{"compound": "α-quartz SiO₂", "space_group": "P3₂21", "system": "platinum-for-silicon substitution (Pt_Si), charge 0, spin 1, about C2 symmetry, nucleus: Pt with 4 O at 1.87 to 1.89 Å, part of the defect and with the most spin", "method": "PBEsol on HSE06 geometries", "remark": "transition-metal guests' couplings missed their lab check; the orbital term is left out, and may be large", "axial hyperfine parameter b for platinum-195 (defined by A∥ = a + 2b) [MHz]": 73.2}
{"compound": "Si", "system": "platinum interstitial defect (Ptᵢ), charge +1, spin 1/2, about C2h symmetry, nucleus: Pt with 6 Si at 2.38 to 2.43 Å, part of the defect, 2.38 Å from the atom with the most spin", "method": "PBEsol on HSE06 geometries", "remark": "transition-metal guests' couplings missed their lab check; probably depends on the cell's size; the orbital term is left out, and may be large", "axial hyperfine parameter b for platinum-195 (defined by A∥ = a + 2b) [MHz]": -15.7}